DFT results

## orthorhombic ScPtAl [No. 62], (001) facet, 15.0 Å film
r2SCAN results
work function φ: 3.6 eV